Simulation summary

HSE predicts that BaCa (Fd-3m) (on the lattice of BaSr) has a D(E) averaged from about 0.2 eV below to about 0.2 eV above E$_{F}$ of 1.363 states/eV per atom.
GGA-PBEsol predicts that orthorhombic TaAlSi (Fdd2) has a D(E) averaged from about 0.2 eV below to about 0.2 eV above E$_{F}$ of 0.309 states/eV per atom, a G$_{VRH}$ of 101.4 GPa, a Hill-averaged Young's modulus of 253.6 GPa, an orientationally averaged unscreened plasma frequency of 4.243 eV, a direction-averaged ρλ of 16.83 10⁻¹⁶ Ω m² and an isotropic Poisson ratio (VRH) of 0.250.
HSE gives hexagonal Pt$_{2}$Cu (P6$_{3}$/mmc) a D(E) averaged from about 0.2 eV below to about 0.2 eV above E$_{F}$ of 0.614 states/eV per atom.
HSE predicts that Ba2Zn2SiGe (P-6m2) (on the lattice of Ba2Zn2SiSn) has a D(E) averaged from about 0.2 eV below to about 0.2 eV above E$_{F}$ of 0.092 states/eV per atom.
optB88-vdW predicts that rutile-type IrO$_{2}$ (+3.38% [100]/[001] shear strain) has a D(E) averaged from about 0.2 eV below to about 0.2 eV above E$_{F}$ of 0.507 states/eV per atom, a strain energy E$_{s}$ of 3.956 meV/atom and a shear stress τ of 3.571 GPa.
DFT-LDA predicts that orthorhombic Co$_{2}$C (Pnnm) has a D(E) averaged from about 0.2 eV below to about 0.2 eV above E$_{F}$ of 0.943 states/eV per atom.
HSE12s predicts that 1T-PdSe$_{2}$ (P-3m1) (5 GPa) has a D(E) averaged from about 0.2 eV below to about 0.2 eV above E$_{F}$ of 0.306 states/eV per atom.
r²SCAN-L gives Nb3Rh (Pm-3n) (-0.75% biaxial strain in the (001) plane) a D(E) averaged from about 0.2 eV below to about 0.2 eV above E$_{F}$ of 0.745 states/eV per atom, a strain energy E$_{s}$ of 2.851 meV/atom and an average in-plane stress (σ$_{xx}$ + σ$_{yy}$)/2 (tensile > 0) of -3.317 GPa.
TM gives tetragonal ZrAgGa$_{2}$ (P4/mmm) a D(E) averaged from about 0.2 eV below to about 0.2 eV above E$_{F}$ of 0.345 states/eV per atom and an average v$_{F}$ of 6.393 10⁵ m/s.
r²SCAN+SOC gives Sc2TeS (R3m) (remark: doubtful: the average over energy may be far from the value at the Fermi level itself, and can even change the other way) a D(E) averaged from about 0.2 eV below to about 0.2 eV above E$_{F}$ of 0.224 states/eV per atom.
HSE gives rhombohedral Nb$_{2}$IrCo$_{3}$ (R-3m) a D(E) averaged from about 0.2 eV below to about 0.2 eV above E$_{F}$ of 0.958 states/eV per atom.
HSE predicts that hexagonal Sc$_{3}$Ru$_{3}$Ge$_{2}$Si (P-62m) has a D(E) averaged from about 0.2 eV below to about 0.2 eV above E$_{F}$ of 0.129 states/eV per atom.
HISS predicts that Au5Sn (R32) (at 20 GPa) has a D(E) averaged from about 0.2 eV below to about 0.2 eV above E$_{F}$ of 0.182 states/eV per atom.
revTPSS gives tetragonal HfCuAl$_{2}$ (P4/mmm) a D(E) averaged from about 0.2 eV below to about 0.2 eV above E$_{F}$ of 0.353 states/eV per atom and an average v$_{F}$ of 6.265 10⁵ m/s.
SCAN+rVV10 predicts that cubic TaMn (Pm-3m) has a D(E) averaged from about 0.2 eV below to about 0.2 eV above E$_{F}$ of 0.231 states/eV per atom and an average v$_{F}$ of 7.616 10⁵ m/s.
HSE predicts that hexagonal ZrPd$_{2}$Sn (P6$_{3}$/mmc) has a D(E) averaged from about 0.2 eV below to about 0.2 eV above E$_{F}$ of 0.507 states/eV per atom.
r²SCAN predicts that YZn5Sb (P4/mmm) has a D(E) averaged from about 0.2 eV below to about 0.2 eV above E$_{F}$ of 0.424 states/eV per atom.
r²SCAN gives tetragonal Nb$_{2}$WAu$_{2}$ (I4/mmm) a D(E) averaged from about 0.2 eV below to about 0.2 eV above E$_{F}$ of 0.523 states/eV per atom, an orientationally averaged unscreened plasma frequency of 3.532 eV, a ħω_p,ab of 3.317 eV, a Drude plasma frequency for light polarized along c of 3.928 eV, a direction-averaged ρλ of 17.61 10⁻¹⁶ Ω m² and a resistivity–mean free path product in the basal plane of 19.32 10⁻¹⁶ Ω m².
HSE gives tetragonal Rh$_{4}$Ga$_{3}$Ge (P4/mmm) a D(E) averaged from about 0.2 eV below to about 0.2 eV above E$_{F}$ of 0.224 states/eV per atom.
GGA-PBEsol predicts that tetragonal ZnPtAl$_{5}$ (P4/mmm) has a D(E) averaged from about 0.2 eV below to about 0.2 eV above E$_{F}$ of 0.390 states/eV per atom.
HSE gives LaAuZnGa2 (I-4m2) (on the lattice of LaCuZnGa2) a D(E) averaged from about 0.2 eV below to about 0.2 eV above E$_{F}$ of 0.280 states/eV per atom.
GGA-PBEsol gives cubic SnZn$_{3}$Te$_{4}$ (P-43m) a D(E) averaged from about 0.2 eV below to about 0.2 eV above E$_{F}$ of 0.186 states/eV per atom, an elastic tensor component C$_{11}$ of 49.39 GPa, an elastic tensor component C$_{12}$ of 36.26 GPa and an elastic tensor component C$_{44}$ of -10.26 GPa.
GGA-PBEsol predicts that Ag3Ga (P-6m2) has a D(E) averaged from about 0.2 eV below to about 0.2 eV above E$_{F}$ of 0.243 states/eV per atom, an average v$_{F}$ of 10.41 10⁵ m/s, a G$_{VRH}$ of 33.55 GPa, a Hill-averaged Young's modulus of 91.31 GPa, an elastic tensor component C$_{11}$ of 148.9 GPa and an elastic tensor component C$_{12}$ of 90.23 GPa.
WC gives Ag2ZnPbTe4 (I-42m) (at 3 GPa) a D(E) averaged from about 0.2 eV below to about 0.2 eV above E$_{F}$ of 0.311 states/eV per atom.